Computed values

TiFCl2 + Cl⁻ channel of DEA to gaseous TiFCl3 | ωB97M-V//ωB97X-D3(BJ) (remark: not checked against measurements; unsure, as CCSD(T) disagrees) | thermodynamic threshold energy at 0 K 0.08 eV